Calculations on CsHg2Pb4 (#65) with r²SCAN+rVV10 yield a mass per unit volume of 9.72 g/cm3, a ΔE vs. competing phases of 28 meV atom⁻¹, a cohesive energy of the solid of 2.23 eV atom⁻¹ and a total density of states (TDOS) at E_F of 0.35 per eV per atom.

With DFT (r2SCAN), we obtain for Tb2SiO4Se (#57) a mass per unit volume of 7.16 g/cm3 and a ΔE vs. competing phases of -28 meV atom⁻¹.

Calculations on Mn6Fe7 (P-1) with DFT (r2SCAN) yield a mass per unit volume of 7.25 g/cm3, a ΔE vs. competing phases of 97 meV atom⁻¹, a cohesive energy of the solid of 3.91 eV atom⁻¹ and a total density of states (TDOS) at E_F of 0.75 per eV per atom.

With r²SCAN+D4, we obtain for Ho3AlC3 (Pnma) a mass per unit volume of 8.73 g/cm3 and a ΔE vs. competing phases of 63 meV atom⁻¹.

Calculations on Ac3Cu (#62) with DFT (r2SCAN) yield a mass per unit volume of 8.25 g/cm3, a ΔE vs. competing phases of 23 meV atom⁻¹ and a cohesive energy of the solid of 3.68 eV atom⁻¹.

Calculations on PaZr2 (P6/mmm) with r²SCAN+rVV10 yield a mass per unit volume of 9.51 g/cm3, a ΔE vs. competing phases of 208 meV atom⁻¹, a cohesive energy of the solid of 6.07 eV atom⁻¹ and a total density of states (TDOS) at E_F of 2.02 per eV per atom.

With DFT (r2SCAN), we obtain for Zr2CO (#166) a mass per unit volume of 6.90 g/cm3, a cohesive energy of the solid of 7.43 eV atom⁻¹ and a total density of states (TDOS) at E_F of 0.26 per eV per atom.

Calculations on ordered Sn0.5Ge0.5O2 (#65) with DFT (r2SCAN) yield a mass per unit volume of 6.62 g/cm3, a ΔE vs. competing phases of 51 meV atom⁻¹ and a cohesive energy of the solid of 4.88 eV atom⁻¹.

Calculations on MgNi2Sb (#194) with DFT (r2SCAN) yield a mass per unit volume of 7.13 g/cm3, a ΔE vs. competing phases of 79 meV atom⁻¹, a cohesive energy of the solid of 3.64 eV atom⁻¹ and a total density of states (TDOS) at E_F of 0.38 per eV per atom.

Calculations on Ca3Pd4Ge4 (#71) with DFT-PBEsol yield a mass per unit volume of 6.82 g/cm3, a ΔE vs. competing phases of 44 meV atom⁻¹ and a total density of states (TDOS) at E_F of 0.45 per eV per atom.

When TiTe2 (P-3m1) is measured, the density is 6.24 g/cm³. Calculations on 1T-TiTe2 with optB86b-vdW yield a mass per unit volume of 6.33 g/cm3, a ΔE vs. competing phases of -28 meV atom⁻¹ and a total density of states (TDOS) at E_F of 0.52 per eV per atom.

Calculations on LiTaTeO6 (#113) with r²SCAN+rVV10 yield a mass per unit volume of 6.62 g/cm3, a ΔE vs. competing phases of 118 meV atom⁻¹ and a cohesive energy of the solid of 5.30 eV atom⁻¹.

With r²SCAN+rVV10, we obtain for CaHg3 (P63/mmc) a mass per unit volume of 11.19 g/cm3, a ΔE vs. competing phases of -29 meV atom⁻¹, a cohesive energy of the solid of 1.57 eV atom⁻¹ and a total density of states (TDOS) at E_F of 0.40 per eV per atom.

Calculations on Na2Ni3O5 (P-1) with r²SCAN+U+rVV10 yield a mass per unit volume of 5.29 g/cm3 and a ΔE vs. competing phases of 10 meV atom⁻¹.

With r²SCAN+rVV10, we obtain for NaSn(HPO4)F (#14) a mass per unit volume of 3.72 g/cm3, a ΔE vs. competing phases of -15 meV atom⁻¹ and a cohesive energy of the solid of 4.69 eV atom⁻¹.

Calculations on SrMg24Zn4Ni3O32 (I4/mmm) with r²SCAN+U yield a mass per unit volume of 4.37 g/cm3 and a ΔE vs. competing phases of 53 meV atom⁻¹.

Calculations on SrTi7Ta8C16 (#2) with DFT (r2SCAN) yield a mass per unit volume of 9.65 g/cm3, a ΔE vs. competing phases of 154 meV atom⁻¹, a cohesive energy of the solid of 7.57 eV atom⁻¹ and a total density of states (TDOS) at E_F of 0.27 per eV per atom.

Calculations on BaPt3Cu2 (P6/mmm) with DFT (LDA) yield a mass per unit volume of 13.73 g/cm3, a ΔE vs. competing phases of -15 meV atom⁻¹ and a total density of states (TDOS) at E_F of 0.50 per eV per atom.

With DFT (r2SCAN), we obtain for Ir3InGa2 (#123) a mass per unit volume of 15.51 g/cm3, a ΔE vs. competing phases of 14 meV atom⁻¹, a cohesive energy of the solid of 5.27 eV atom⁻¹ and a total density of states (TDOS) at E_F of 0.29 per eV per atom.

With DFT (r2SCAN), we obtain for Hf2NbC2 (#15) a mass per unit volume of 10.94 g/cm3, a ΔE vs. competing phases of 79 meV atom⁻¹, a cohesive energy of the solid of 7.68 eV atom⁻¹ and a total density of states (TDOS) at E_F of 0.36 per eV per atom.

With DFT (r2SCAN), we obtain for Au4Hg9 (#217) a mass per unit volume of 14.91 g/cm3, a cohesive energy of the solid of 1.28 eV atom⁻¹ and a total density of states (TDOS) at E_F of 0.399 per eV per atom.

With DFT (r2SCAN), we obtain for YGaTeO6 (P-31c) a mass per unit volume of 5.76 g/cm3, a ΔE vs. competing phases of -17 meV atom⁻¹ and a cohesive energy of the solid of 5.16 eV atom⁻¹.

Experiment gives LuVO4 (I41/amd) a density of 6.266 g/cm³ (zircon-type, single crystal, 296 K, X-ray density, single-crystal X-ray diffraction). Calculations on zircon-type LuVO4 (I41/amd) with DFT (r2SCAN) yield a mass per unit volume of 6.30 g/cm3, a ΔE vs. competing phases of -195 meV atom⁻¹ and a cohesive energy of the solid of 6.64 eV atom⁻¹.

Calculations on Mg4RuIn8Sn3As16 (I-4m2) with r²SCAN+rVV10 yield a mass per unit volume of 5.09 g/cm3, a ΔE vs. competing phases of 87 meV atom⁻¹ and a cohesive energy of the solid of 3.28 eV atom⁻¹.

Calculations on YTa(AsO4)2(SeO4) (#9) with DFT (r2SCAN) yield a mass per unit volume of 4.00 g/cm3, a ΔE vs. competing phases of 51 meV atom⁻¹ and a cohesive energy of the solid of 5.12 eV atom⁻¹.

With r²SCAN+rVV10, we obtain for Bi2Se2S (#62) a mass per unit volume of 7.47 g/cm3, a ΔE vs. competing phases of 9 meV atom⁻¹ and a cohesive energy of the solid of 3.15 eV atom⁻¹.

Calculations on zeta-Ti4N3 (nonmagnetic calculation) with DFT (r2SCAN) yield a mass per unit volume of 5.18 g/cm3, a cohesive energy of the solid of 6.44 eV atom⁻¹ and a total density of states (TDOS) at E_F of 0.774 per eV per atom.

With DFT (r2SCAN), we obtain for Ta3Ge2 (#127) a mass per unit volume of 13.87 g/cm3, a ΔE vs. competing phases of 77 meV atom⁻¹, a cohesive energy of the solid of 6.65 eV atom⁻¹ and a total density of states (TDOS) at E_F of 0.53 per eV per atom.

With DFT (r2SCAN), we obtain for Sm2Cd7 (#164) a mass per unit volume of 8.61 g/cm3, a ΔE vs. competing phases of 57 meV atom⁻¹ and a total density of states (TDOS) at E_F of 0.31 per eV per atom.

With DFT-PBEsol, we obtain for Pt5AgSi (#123) a mass per unit volume of 17.16 g/cm3, a ΔE vs. competing phases of 56 meV atom⁻¹ and a total density of states (TDOS) at E_F of 0.77 per eV per atom.

Calculations on Zr2V6Sb9 (#129) with DFT-PBEsol yield a mass per unit volume of 7.96 g/cm3, a ΔE vs. competing phases of 27 meV atom⁻¹ and a total density of states (TDOS) at E_F of 0.65 per eV per atom.

With DFT (r2SCAN), we obtain for CaCo3Si2 (Imma) a mass per unit volume of 5.57 g/cm3, a ΔE vs. competing phases of 52 meV atom⁻¹, a cohesive energy of the solid of 4.67 eV atom⁻¹ and a total density of states (TDOS) at E_F of 0.42 per eV per atom.